{"compound": "ZnScGaO4", "space_group": "P4122", "system": "gap: G0W0", "method": "the Bethe-Salpeter equation (on r2SCAN's bands)", "E_b^BSE (lowest singlet exciton) [eV]": 0.269, "splitting between the lowest singlet and the lowest bright exciton [meV]": 0.000, "energy spacing from the lowest singlet exciton (S_1) to the first nondark one [meV]": 0.000, "first bright exciton's total oscillator strength [per nm³]": 1.31, "first bright exciton's oscillator strength in its most strongly absorbed polarisation [per nm³]": 2.0}
{"compound": "3R-AgGaO2", "method": "the Bethe-Salpeter equation (on r2SCAN's bands)", "E_b^BSE (lowest singlet exciton) [eV]": 0.159, "energy spacing from the lowest singlet exciton (S_1) to the first nondark one [meV]": 130, "E(S_1) − E(T_1) [meV]": 20.9}
{"compound": "Ta2O5", "space_group": "C2", "method": "the Bethe-Salpeter equation (on r2SCAN's bands)", "E_b^BSE (lowest singlet exciton) [eV]": 0.578, "E(S_1) − E(T_1) [meV]": 51.3, "first bright exciton's oscillator strength in its most strongly absorbed polarisation [per nm³]": 2.0, "first bright exciton's total oscillator strength [per nm³]": 0.68, "energy spacing from the lowest singlet exciton (S_1) to the first nondark one [meV]": 0.000, "splitting between the lowest singlet and the lowest bright exciton [meV]": 0.000}
{"compound": "SmMg2H7", "space_group": "P41212", "method": "the Bethe-Salpeter equation (on r2SCAN's bands)", "E_b^BSE (lowest singlet exciton) [eV]": 0.285, "E(S_1) − E(T_1) [meV]": 62.7, "first bright exciton's oscillator strength in its most strongly absorbed polarisation [per nm³]": 0.6, "first bright exciton's total oscillator strength [per nm³]": 0.20, "energy spacing from the lowest singlet exciton (S_1) to the first nondark one [meV]": 12, "splitting between the lowest singlet and the lowest bright exciton [meV]": 12}
{"compound": "KNO3 phase IV", "method": "the Bethe-Salpeter equation (on r2SCAN's bands)", "E_b^BSE (lowest singlet exciton) [eV]": 4.295, "E(S_1) − E(T_1) [meV]": 413.8, "energy spacing from the lowest singlet exciton (S_1) to the first nondark one [meV]": 3307, "splitting between the lowest singlet and the lowest bright exciton [meV]": 3448}
{"compound": "Rb2LiScCl6", "space_group": "Fm-3m", "method": "the Bethe-Salpeter equation (on r2SCAN's bands)", "E_b^BSE (lowest singlet exciton) [eV]": 1.720, "E(S_1) − E(T_1) [meV]": 122.6, "first bright exciton's oscillator strength in its most strongly absorbed polarisation [per nm³]": 1.9, "first bright exciton's total oscillator strength [per nm³]": 1.86, "energy spacing from the lowest singlet exciton (S_1) to the first nondark one [meV]": 440, "splitting between the lowest singlet and the lowest bright exciton [meV]": 440}
{"compound": "ZrGeO4", "space_group": "I41/a", "method": "the Bethe-Salpeter equation (on r2SCAN's bands)", "E_b^BSE (lowest singlet exciton) [eV]": 0.701, "E(S_1) − E(T_1) [meV]": 91.2, "first bright exciton's oscillator strength in its most strongly absorbed polarisation [per nm³]": 2.5, "first bright exciton's total oscillator strength [per nm³]": 1.69, "energy spacing from the lowest singlet exciton (S_1) to the first nondark one [meV]": 0.000, "splitting between the lowest singlet and the lowest bright exciton [meV]": 0.000}
{"compound": "Lu4In2O9", "space_group": "P-3c1", "system": "gap: G0W0", "method": "the Bethe-Salpeter equation (on r2SCAN's bands)", "E_b^BSE (lowest singlet exciton) [eV]": 0.271, "splitting between the lowest singlet and the lowest bright exciton [meV]": 15, "energy spacing from the lowest singlet exciton (S_1) to the first nondark one [meV]": 0.000, "first bright exciton's total oscillator strength [per nm³]": 0.232, "first bright exciton's oscillator strength in its most strongly absorbed polarisation [per nm³]": 0.7, "E(S_1) − E(T_1) [meV]": 25.9}